First-principles data

Compound; Symmetry; Functional; Result
Be4H7F; Pmn21; r²SCAN; "nearest neighbours (Be–H) 1.41 Å; nearest neighbours (Be–F) 1.57 Å"
Ni5Rh2Pt5; C2/m; r²SCAN; "nearest neighbours (Ni–Rh) 2.61 Å; nearest neighbours (Ni–Pt) 2.62 Å; nearest neighbours (Pt–Pt) 2.64 Å"
Fe3Ni2Pt2; C2/m; r²SCAN; "nearest neighbours (Fe–Ni) 2.53 Å; nearest neighbours (Fe–Pt) 2.58 Å; nearest neighbours (Fe–Fe) 2.59 Å"
SnGaSbO6; P-31c; r²SCAN; "nearest neighbours (Ga–O) 1.97 Å; nearest neighbours (Sb–O) 1.98 Å; nearest neighbours (Sn–O) 2.09 Å"
Al4GaPd; I4_1/amd; r²SCAN; "nearest neighbours (Pd–Al) 2.54 Å; nearest neighbours (Ga–Al) 2.62 Å"
K4YNp3O12; C2/m; r2SCAN+U; "nearest neighbours (Np–O) 1.99 Å; nearest neighbours (Y–O) 2.26 Å; nearest neighbours (K–O) 3.00 Å"
VHgS2; Pmc2_1; r²SCAN; "nearest neighbours (V–S) 2.35 Å; nearest neighbours (Hg–Hg) 2.79 Å"
NbAuAl; I4mm; r²SCAN; "nearest neighbours (Au–Al) 2.68 Å; nearest neighbours (Nb–Al) 2.82 Å"
AuCu2La8; C2/m; r²SCAN; "nearest neighbours (La–Cu) 2.84 Å; nearest neighbours (La–Au) 3.18 Å"
InCaBa2Te5; Cmc2_1; r2SCAN+rVV10; "nearest neighbours (In–Te) 2.74 Å; nearest neighbours (Ca–Te) 3.09 Å; nearest neighbours (Ba–Te) 3.44 Å"
BiCa; P6_3/mmc; r2SCAN+rVV10; nearest neighbours (Ca–Bi) 3.27 Å
CrY3Na4S8; R-3m; r²SCAN; "nearest neighbours (Cr–S) 2.54 Å; nearest neighbours (Y–S) 2.71 Å; nearest neighbours (Na–S) 2.85 Å"
ZrAuKSe3; P2_1/m; r2SCAN+rVV10; "nearest neighbours (Au–Se) 2.54 Å; nearest neighbours (Zr–Se) 2.65 Å; nearest neighbours (K–Se) 3.26 Å"
Li6Ac2O5(O2); P-1; r²SCAN; "nearest neighbours (O–O) 1.50 Å; nearest neighbours (Li–O) 1.91 Å; nearest neighbours (Ac–O) 2.51 Å"
C12H20Cl8N2Ni3O2; P-1; r2SCAN+rVV10; nearest neighbours (Ni–Cl) 2.37 Å
In2PdCo; P4/mmm; r²SCAN; "nearest neighbours (Co–In) 2.72 Å; nearest neighbours (Pd–In) 2.82 Å"